DFT results

In3GaN4 (C2/m), +1.6% biaxial strain in the (001) plane, other dimensions held
functional: PET-MAD-S 1.6 (machine-learned potential)
E_strain: 8.397 meV per atom
mean biaxial stress (tension positive): 6.780 GPa